First-principles data

gaseous Rh(PF3)3, name: tris(trifluorophosphine)rhodium | binary-encounter-Bethe (BEB) theory on Hartree-Fock orbitals with an ωB97M-V threshold (remark: not checked against measurements; Hartree-Fock's electronic state may differ from DFT's) | peak total electron-impact ionization cross section: 19.4 Å² | electron energy at the peak of the ionization cross section: 110 eV
P-4m2 Si3Ge with 6.25% of the Ge atoms replaced by P (7.5×10²⁰ cm⁻³), long-range-ordered alloy, regularly spaced neutral dopants, constrained to the pristine r2SCAN cell, no SO coupling | TASK on r²SCAN geometries (remark: the same calculation in HSE06 missed its lab check; the sampled k-points may miss some valleys) | optical effective mass (undoped host with as many electrons in jellium): 0.432 m_e | unscreened plasma energy (undoped host with as many electrons in jellium): 1.55 eV